transition-state theory on rev-vdW-DF2//r²SCAN+rVV10 run on otherwise clean 2×1-reconstructed Si(001) under an in-plane strain of −3.0%, reaction SiH2* → SiH* + H* (decomposition of an adsorbed fragment; the group's H moves to a surface Si atom that is two bonds from its site) bridging the two atoms of one dimer (Si and Si), in-plane supercell area 2.22 nm² (remark: r2SCAN+rVV10 missed its lab check on barriers; the path was followed in a higher electronic state) finished: log10 of the rate constant in s⁻¹ at 400 °C = 6.0, log10 of the rate constant in s⁻¹ at 600 °C = 7.6, log10 of the rate constant in s⁻¹ at 800 °C = 8.6, log10 of the rate constant in s⁻¹ at 1000 °C = 9.3
transition-state theory on HSE06-D3(BJ)//r²SCAN+rVV10 run on β-Si3N4(0001) with 6.0 NH2 and 6.0 NH per nm², reaction N-H* + Si(nPr)(OMe)3 → N-Si(nPr)(OMe)2* + MeOH (first ligand exchange), 1.50 nm² cell (remark: r2SCAN+rVV10 missed its lab check on barriers; a higher saddle may lie on the way) finished: lg(k/s⁻¹), adsorbed state → TS, at 100 °C = -2.7, lg(k/s⁻¹), adsorbed state → TS, at 200 °C = 0.3, lg(k/s⁻¹), adsorbed state → TS, at 300 °C = 2.3, lg(k/s⁻¹), adsorbed state → TS, at 400 °C = 3.7
transition-state theory on HSE06-D3(BJ)//r²SCAN+rVV10 run on bare Si(001)-2×1 surface, reaction GeH4(g) → GeH3* + H* (dissociative adsorption; GeH3 goes to the C atom and H to the Si atom) at the two atoms of one dimer (bare Si and bare C), in-plane supercell area 2.36 nm² (remark: r2SCAN+rVV10 missed its lab check on barriers) finished: lg(k/s⁻¹), adsorbed state → TS, at 800 °C = 10.1, lg(k/s⁻¹), adsorbed state → TS, at 1000 °C = 10.3
transition-state theory on RPBE//r²SCAN+rVV10 run on trimethylsilylated α-cristobalite SiO2(101) with 2.4 OSiMe3 and 2.4 OH per nm², etch step (*O)Si(CH3)3 + HCl(g) + H2O(g) → (*O)SiCl(CH3)2 + CH4(g) + H2O(g) (HCl replacing CH3, with H2O as the proton's relay), 1.63 nm² slab cell (remark: r2SCAN+rVV10 missed its lab check on barriers; a higher saddle may lie on the way) finished: log10 of the rate coefficient in s⁻¹ for crossing the activation barrier from the adsorbed state, 25 °C = -29.3, log10 of the rate coefficient in s⁻¹ for crossing the activation barrier from the adsorbed state, 250 °C = -11.3, log10 of the rate coefficient in s⁻¹ for crossing the activation barrier from the adsorbed state, 600 °C = -1.7
transition-state theory on HSE06-D3(BJ)//r²SCAN+rVV10 run on germanium (100)-(2×1) surface, dimer dangling bonds each saturated by one H, reaction Ge-H* + WF6 → Ge-WF5* + HF (ligand exchange on a hydrogen-ended surface), in-plane supercell area 1.28 nm² (remark: not checked against measurements) finished: lg(k/s⁻¹), adsorbed state → TS, at 300 °C = -2.1, lg(k/s⁻¹), adsorbed state → TS, at 400 °C = 0.0
transition-state theory on r²SCAN+rVV10 run on H-covered Si(001)-(2×1) whose reaction site has one P atom directly underneath, reaction Ge2H6(g) + H* → GeH3* + GeH4(g) (exchange with a surface group; the two bonds swap partners) at a surface Si atom, in-plane supercell area 2.36 nm² (remark: not checked against measurements; a lower path may exist; its electronic state is in doubt) finished: lg(k/s⁻¹), adsorbed state → TS, at 800 °C = 4.7
transition-state theory on r²SCAN+rVV10 run on otherwise clean Si(001)-2×1, with its top layer of Ge, reaction AsH* → As* + H* (decomposition of an adsorbed fragment; the group's H moves to a surface Ge atom that is two bonds from its site) bridging the two atoms of one dimer (Ge and Ge), A_cell = 2.36 nm² (remark: this method missed its lab check on barriers) finished: log₁₀(k/s⁻¹) for barrier crossing at 400 °C = 4.8, log₁₀(k/s⁻¹) for barrier crossing at 600 °C = 6.7, log₁₀(k/s⁻¹) for barrier crossing at 800 °C = 7.8, log₁₀(k/s⁻¹) for barrier crossing at 1000 °C = 8.6
transition-state theory on RPBE//r²SCAN+rVV10 run on Mo(110) with 0.9×10¹⁴ I/cm² on its terrace, etch step *MoI2 + *I → MoI3(g) (the Mo is an adatom, and takes I from the terrace), 1.12 nm² slab cell (remark: not checked against measurements; the products lie above the transition state) finished: log10 of the rate constant for crossing the barrier (in s⁻¹) at 25 °C = 6.7, log10 of the rate constant for crossing the barrier (in s⁻¹) at 250 °C = 9.1, log10 of the rate constant for crossing the barrier (in s⁻¹) at 600 °C = 10.4
transition-state theory on HSE06-D3(BJ)//r²SCAN+rVV10 run on monoclinic HfO2(-111) with hydroxyl coverages of 2.3 OH/nm² (terminal) and 2.3 OH/nm² (bridging), reaction O-H* + MoF6 → O-MoF5* + HF (first ligand exchange), in-plane supercell area 1.31 nm² (remark: r2SCAN+rVV10 missed its lab check on barriers; other bonds change too) finished: lg(k/s⁻¹), adsorbed state → TS, at 100 °C = 4.9, lg(k/s⁻¹), adsorbed state → TS, at 200 °C = 6.7, lg(k/s⁻¹), adsorbed state → TS, at 300 °C = 7.9, lg(k/s⁻¹), adsorbed state → TS, at 400 °C = 8.7
transition-state theory on rev-vdW-DF2//r²SCAN+rVV10 run on clean Si(001)-2×1, strained by −3.0% in its plane, reaction Sb (adatom) + Si (top layer) → Sb (top layer) + Si (adatom) (an adatom's exchange into the top layer), 2.22 nm² cell (remark: not checked against measurements) finished: log10 of the rate constant in s⁻¹ at 400 °C = 5.7, log10 of the rate constant in s⁻¹ at 600 °C = 7.4, log10 of the rate constant in s⁻¹ at 800 °C = 8.4, log10 of the rate constant in s⁻¹ at 1000 °C = 9.1
transition-state theory on r²SCAN+rVV10 run on W(110) with 3.5×10¹⁴ F/cm² on its terrace, etch step *WO2 + *F → WO2F(g) (the W is an adatom, and takes F from the terrace), 1.13 nm² slab cell (remark: not checked against measurements; a higher saddle may lie on the way; the products lie above the transition state) finished: log10 of the rate constant for crossing the barrier (in s⁻¹) at 25 °C = -4.1, log10 of the rate constant for crossing the barrier (in s⁻¹) at 250 °C = 3.1, log10 of the rate constant for crossing the barrier (in s⁻¹) at 600 °C = 6.9
transition-state theory on ωB97M-V//r²SCAN+rVV10 run on OH-terminated amorphous InGaZnO4 (6.9 OH/nm²), reaction O-Ti(OiPr)3* + H2O → O-Ti(OH)(OiPr)2* + iPrOH (co-reactant's ligand exchange; following O-H* + Ti(OiPr)4 → O-Ti(OiPr)3* + iPrOH; the grafted Ti is bonded to one O and one OH of the surface), in-plane supercell area 1.16 nm² (remark: r2SCAN+rVV10 missed its lab check on barriers; one patch of a glass that a learned potential made; the products lie above the transition state) finished: lg(k/s⁻¹), adsorbed state → TS, at 400 °C = 5.7
transition-state theory on rev-vdW-DF2//r²SCAN+rVV10 run on amorphous Al2O3 surface with 7.2 OH nm⁻², etch step *Al + *OH + HF(g) + NH3(g) → *Al-F + H2O(g) + NH3(g) (HF turning OH into H2O, with NH3 as the proton's relay), 1.11 nm² slab cell (remark: not checked against measurements; a barrierless path may exist; one patch of a glass that a learned potential made; the products lie above the transition state; the surface is metastable, as it has a lower form) finished: log10 of the rate coefficient in s⁻¹ for crossing the activation barrier from the adsorbed state, 25 °C = 7.2, log10 of the rate coefficient in s⁻¹ for crossing the activation barrier from the adsorbed state, 250 °C = 9.5, log10 of the rate coefficient in s⁻¹ for crossing the activation barrier from the adsorbed state, 600 °C = 10.7
transition-state theory on r²SCAN+rVV10 run on Cu(100) with 1.0 I per nm² on its terrace, etch step *CuI + *I → CuI2(g) (the Cu is an adatom, and takes I from the terrace), 1.01 nm² cell (remark: not checked against measurements; a higher saddle may lie on the way; the products lie above the transition state) finished: log10 of the rate constant for crossing the barrier (in s⁻¹) at 25 °C = 9.4, log10 of the rate constant for crossing the barrier (in s⁻¹) at 250 °C = 10.6, log10 of the rate constant for crossing the barrier (in s⁻¹) at 600 °C = 11.2